Task: estimate the r2SCAN+rVV10 result for K2FeSbSe4 (space group P-1).
Answer: energy of formation -0.84 eV/atom